Simulation summary

Q: What does PBEsol give for Si: the Si(001) surface with 1 B, 1 Cl and 2 H added, structure cc613e?
A: The energy difference ΔE with respect to the starting configuration is -0.36 eV.

Q: What does PBEsol give for HfO2: monoclinic HfO2 with 1 F and 2 H added, in charge state +1, structure d8cf3d?
A: The energy difference ΔE with respect to the starting configuration is -0.37 eV.